Simulation summary

[r2SCAN+rVV10] Ru2MgGe2 (space group P4/mbm), gold atom occupying a ruthenium lattice site (Au_Ru), 1/12 substitution: substitution energy E_sub = 1.4 eV